crystal, symmetry, system, method, result
(110) ordered Sc0.5Al0.5N surface, "P4/mmm, No. 123", film thickness 12.9 Å, MACE-MPA-0+D3(BJ) (machine-learned potential), surface energy γ 1.52 J m-2
(100) BaTeS2 surface, "P-421m, No. 113", film thickness 10.8 Å, DFT-PBE, calculated band-gap energy 1.03 eV
W-Pt-Cu-Al compound W2PtCuAl8, "P4/mmm, No. 123", "neutral W vacancy defect (next to 8 Al and 2 Pt), simulation box of 24 atoms", SCAN, average DOS within approximately ±0.4 eV of the Fermi level 0.348 states/eV per atom
rubidium cadmium arsenide (RbCd4As3), "R-3m, No. 166", "C-for-As substitution (4-fold site), with 8.33% carbon", DFT-PBEsol, lattice parameter a 4.388 Å; cell length c 37.20 Å; average distance from the dopant site to its 4 nearest neighbors 2.222 Å; relative change in volume per atom -2.250 %
WMo, Cmmm, "neutral H interstitial, 32-atom cell, Mo-rich", DFT-r2SCAN, formation enthalpy 0.71 eV
HfSi5N8, "I-4, No. 82", "neutral Si vacancy defect (site 1 of 2), simulation box of 28 atoms", HSE06@PBE, calculated occupied-unoccupied gap 1.354 eV
Ga10AlInP10As2, P1, "Si substituting for P (site 9 of 10), 1 in 10", DFT-PBEsol, lattice parameter a 7.700 Å; cell length b 7.915 Å; cell length c 10.38 Å; average distance from the dopant site to its 4 nearest neighbors 2.394 Å; relative change in volume per atom 0.563 %
In, "I4/mmm, No. 139", "neutral vacancy, simulation box of 27 atoms", AM05, average DOS within approximately ±0.4 eV of the Fermi level 0.479 states/eV per atom